Computed values

antipolar o-HfO₂ (Pbca) with 18.8% In cation substitution compensated by 4.69% vacancies on the O sublattice, cell and ions relaxed to zero stress, single Hf₂₆In₆O₆₁ SQS cell; r²SCAN+rVV10; mean Bader charge of In 1.99 e; mean Bader charge of Hf 2.72 e; mean Bader charge of O -1.36 e
P42/nmc tetragonal ZrO₂, In on 6.25% of cation sites, compensating O vacancies on 1.56% of O sites, polar-phase (001) in-plane lattice, ε∥ = -2%, this phase in its lowest-energy epitaxial orientation, single quasirandom Zr₃₀In₂O₆₃ supercell; r²SCAN+rVV10; mean Bader charge of In 2.02 e; mean Bader charge of Zr 2.69 e; mean Bader charge of O -1.35 e
In/Ta co-doped tetragonal HfO₂ (P42/nmc) with 3.12% In and 3.12% Ta on the cation sites, cell and ions relaxed to zero stress, single Hf₃₀InTaO₆₄ SQS cell; r²SCAN+rVV10; mean Bader charge of In 2.03 e; mean Bader charge of Hf 2.74 e; mean Bader charge of Ta 3.03 e; mean Bader charge of O -1.36 e
amorphous In_1Zn_5O_x; DFT-r2SCAN (remark: a learned potential made the glass); mean Bader charge of In 1.91 e; mean Bader charge of Zn 1.28 e; mean Bader charge of O -1.28 e
Pca2₁ HfO₂ with 6.25% In on cation sites, compensated by vacancies on 1.56% of O sites, (001)-oriented film at +2% biaxial strain, single Hf₃₀In₂O₆₃ special quasirandom structure; r²SCAN+rVV10; mean Bader charge of In 1.99 e; mean Bader charge of Hf 2.73 e; mean Bader charge of O -1.36 e
(In, Ta):HfO₂, antipolar orthorhombic Pbca, In/(all cations) = 12.5%, Ta/(all cations) = 12.5%, cell and ions relaxed to zero stress, single Hf₂₄In₄Ta₄O₆₄ SQS cell; r²SCAN+rVV10; mean Bader charge of In 2.04 e; mean Bader charge of Hf 2.73 e; mean Bader charge of Ta 3.04 e; mean Bader charge of O -1.34 e
antipolar o-HfO₂ (Pbca) with 12.5% In cation substitution compensated by 3.12% vacancies on the O sublattice, cell and ions relaxed to zero stress, single Hf₂₈In₄O₆₂ SQS cell; r²SCAN+rVV10; mean Bader charge of In 2.00 e; mean Bader charge of Hf 2.72 e; mean Bader charge of O -1.36 e
amorphous In_1Sn_1O_x; DFT-r2SCAN (remark: a learned potential made the glass; not checked against measurements); mean Bader charge of In 1.97 e; mean Bader charge of Sn 2.54 e; mean Bader charge of O -1.29 e
monoclinic HfO₂ (P21/c) alloyed with In and Nb at 3.12% and 3.12% of the metal sites, respectively, cell and ions relaxed to zero stress, single Hf₃₀InNbO₆₄ SQS cell; r²SCAN+rVV10; mean Bader charge of In 2.04 e; mean Bader charge of Hf 2.72 e; mean Bader charge of Nb 2.88 e; mean Bader charge of O -1.35 e
In/Nb co-doped tetragonal ZrO₂ (P42/nmc) with 6.25% In and 6.25% Nb on the cation sites, cell and ions relaxed to zero stress, single Zr₂₈In₂Nb₂O₆₄ SQS cell; r²SCAN+rVV10; mean Bader charge of In 2.03 e; mean Bader charge of Zr 2.70 e; mean Bader charge of Nb 2.85 e; mean Bader charge of O -1.33 e
tetragonal (P42/nmc) Hf0.5Zr0.5O2 with In on 18.8% of the cation sites and compensating vacancies on 4.69% of the O sites, stress-free, one quasi-random Hf13Zr13In6O61 cell; r²SCAN+rVV10 (remark: the tetragonal cell is distorted, and is tetragonal only on average; nearer to cubic than to tetragonal); mean Bader charge of In 2.00 e; mean Bader charge of Hf 2.73 e; mean Bader charge of Zr 2.69 e; mean Bader charge of O -1.35 e
monoclinic (P21/c) Hf0.5Zr0.5O2 with In on 12.5% of the cation sites and Ta on 12.5% of the cation sites, stress-free, one quasi-random Hf12Zr12In4Ta4O64 cell; r²SCAN+rVV10; mean Bader charge of In 2.03 e; mean Bader charge of Hf 2.72 e; mean Bader charge of Zr 2.68 e; mean Bader charge of Ta 3.04 e; mean Bader charge of O -1.33 e
random zinc-blende Ga0.5In0.5As alloy; DFT-r2SCAN; mean Bader charge of In 0.84 e; mean Bader charge of Ga 0.77 e; mean Bader charge of As -0.80 e
5:1:6 amorphous In-Ga-Zn oxide (In:Ga:Zn atomic ratio); DFT-r2SCAN (remark: a learned potential made the glass); mean Bader charge of In 1.92 e; mean Bader charge of Ga 1.92 e; mean Bader charge of Zn 1.30 e; mean Bader charge of O -1.29 e
amorphous InGaZnO4; DFT-r2SCAN (remark: a learned potential made the glass); mean Bader charge of In 1.94 e; mean Bader charge of Ga 1.94 e; mean Bader charge of Zn 1.32 e; mean Bader charge of O -1.30 e
amorphous In-Ga-Zn oxide (In:Ga:Zn = 3:2:1); DFT-r2SCAN (remark: a learned potential made the glass); mean Bader charge of In 1.95 e; mean Bader charge of Ga 1.94 e; mean Bader charge of Zn 1.32 e; mean Bader charge of O -1.30 e